Simulation summary

| crystal | space group | case | method | remark | result |
|---|---|---|---|---|---|
| Ca4Ag3Ge | R-3m | neutral B at an interstitial site, 32-atom supercell, referenced to the pure elements | r2SCAN+SOC | doubtful: it includes the strain energy of another functional's geometry | formation energy 1.85 eV |
| MgRh4Zn2In | P4/mmm | Al atom occupying a Mg lattice site, substitution level 1/4 | GGA-PBEsol | - | density of states within about 0.4 eV of the Fermi level 0.513 states/eV per atom |
| Co4Pt5Zn (110) | P4/mmm | slab thickness = 5.7 Å | GGA-PBEsol | - | work function 5.18 eV |
| Hg2PoTe | P4/mmm | As substituting for Po, 1 in 8 | N12 | doubtful: it includes the strain energy of another functional's geometry | substitution energy 0.75 eV |
| platinum digermanide (110) | Fm-3m | slab thickness = 10.6 Å | TM | doubtful: it includes the strain energy of another functional's geometry | surface energy 0.97 J/m² |
| WPt6Ag | P4/mmm | Mg atom occupying an Ag lattice site, substitution level 1/4 | r2SCAN meta-GGA | - | density of states within about 0.4 eV of the Fermi level 0.595 states/eV per atom |
| Y2AuZn3Ga4 | P-4m2 | neutral C at an interstitial site, 30-atom supercell, referenced to the pure elements | PET-OMat-S (machine-learned potential) | - | formation energy 2.27 eV |
| Sr2PtNi3Sb4 | P-4m2 | neutral Pt-on-Sb antisite defect (site 2 of 3), 30-atom supercell, referenced to the pure elements | MACE-MPA-0 (machine-learned potential) | - | formation energy 0.32 eV |